| formula | space group | system | theory | remark | structural energy difference relative to the Pmmm form [meV per atom] |
|---|---|---|---|---|---|
| CsPbI2Br | Pmmm | started as P21/m | SCAN | doubtful: it includes the strain energy of another functional's geometry | -0.11 |